Pr3GdAl4O12 (R32); r2SCAN; Gd site magnetic moment without the 4f moments on Pr 6.89 μB